Calculated properties

| compound | system | theory | remark | segregation energy relative to a substitutional site in bulk Cu (negative = favorable segregation) [eV] |
|---|---|---|---|---|
| tellurium at the Σ5 (310)[001] symmetric tilt grain boundary in fcc copper | on a Cu site at a distance of 1.6 Å from the grain boundary plane, 1 solute atom per 0.81 nm² of boundary | r²SCAN | this method missed its lab check | -0.54 |